Calculated properties

BiSb3Se4Te2 (Pm), nanosheet, 2-layer slab
functional: PET-OMAD-S+D3(BJ) (machine-learned potential)
cleaving energy: 0.72 J m⁻²

TaP (tantalum monophosphide) (P-6m2), (11-20) facet, 8.2 Å thick layer
functional: GGA-PBEsol
avg. NN distance rNN: 2.478 Å
z_max − z_min of the slab's atomic positions: 6.690 Å
minimum distance between any two atoms: 2.450 Å